According to r2SCAN, NdNiRuAs2 [P4/nmm, no. 129] has a formation energy of -0.89 eV/atom.
According to r2SCAN, CsVTeO5 [P21/c] has a formation energy of -2.00 eV/atom.
At the PBEsol level, Y2Ir2Al [Immm, no. 71] shows a formation energy of -0.89 eV/atom.
At the PBE level, Hf2GaSb3 [P-4m2, no. 115] shows a formation energy of -0.44 eV/atom.
According to r2SCAN, La2Pd2In [P4/mbm, no. 127] has a formation energy of -0.90 eV/atom.
At the HSE06+D3 level, CuBe2GaTe4 [I-4, no. 82] shows a formation energy of -0.39 eV/atom.
According to r²SCAN+rVV10, LuCl3 [Cmcm, no. 63] has a formation energy of -2.60 eV/atom. Measurements on LuCl3 (C2/m) find a formation enthalpy of -226 kcal/mol (298 K, critical evaluation of experiments).
According to PBE, ThAl [Cmcm, no. 63] has a formation energy of -0.32 eV/atom.
At the PBE level, CsBaNi4As4 [P4/mmm] shows a formation energy of -0.52 eV/atom.
According to r²SCAN+rVV10, strontiofluorite (SrF2) has a formation energy of -4.28 eV/atom. When it is measured, the formation enthalpy is -1216.3 kJ/mol (298 K).
At the r2SCAN level, ScIrB4 [P-6m2, no. 187] shows a formation energy of -0.16 eV/atom.
At the r2SCAN level, Ru5Ir3B4 [P-6m2] shows a formation energy of -0.20 eV/atom.
According to r2SCAN, MgF2 [P-31m, no. 162] has a formation energy of -3.79 eV/atom. In experiments on MgF2 (P42/mnm), the formation enthalpy is -1113 kJ/mol, or -3.845 eV/atom (298 K).
According to r2SCAN, BaPoO3 [Pnma, no. 62] has a formation energy of -1.90 eV/atom.
At the r2SCAN level, Fe2Ni5Si [P4/mmm, no. 123] shows a formation energy of -0.24 eV/atom.
At the r²SCAN+rVV10 level, Ca3H2F4 [P-3m1, no. 164] shows a formation energy of -3.07 eV/atom.
At the r2SCAN level, BeZnAl6As8 [P3m1] shows a formation energy of -0.43 eV/atom.
According to r2SCAN, hcp Al [P63/mmc] has a formation energy of 0.04 eV/atom.
At the r2SCAN level, Na2CO3 [C2/m] shows a formation energy of -1.89 eV/atom. As measured, Na2CO3 (C2/m) has a formation enthalpy of -1130.7 kJ/mol (298.15 K).
At the r2SCAN level, Ba4Ac2Al9H [C2, no. 5] (no spin) shows a formation energy of -0.35 eV/atom.
According to r²SCAN+rVV10, HgCdO2 [R-3m, no. 166] has a formation energy of -0.89 eV/atom.
According to r²SCAN+rVV10, La3SnS [Pm-3m] has a formation energy of -1.18 eV/atom.
At the r²SCAN+rVV10 level, BiCdO2Cl [P21/m, no. 11] shows a formation energy of -1.44 eV/atom.
At the r2SCAN level, LaAuSn [P63mc] shows a formation energy of -0.96 eV/atom.
According to r2SCAN, KAuAlP [P3m1, no. 156] has a formation energy of -0.35 eV/atom.
At the rev-vdW-DF2 level, ArTl2BaO2 [R-3m] shows a formation energy of -1.25 eV/atom.
According to r2SCAN, BaNiAs [Cmce] has a formation energy of -0.91 eV/atom.
According to HSE06+D3, Tl3SeBr [Pnma] has a formation energy of -0.55 eV/atom.
At the r²SCAN+rVV10 level, RbI2 [P4/mmm, no. 123] shows a formation energy of -1.12 eV/atom.
At the r2SCAN level, LaIrSi [P4/nmm, no. 129] shows a formation energy of -1.02 eV/atom.
At the r²SCAN+rVV10 level, In2ZrBr6 [I4/m, no. 87] shows a formation energy of -1.24 eV/atom.
According to r2SCAN, TiCu2P2 [P-3m1, no. 164] has a formation energy of -0.61 eV/atom.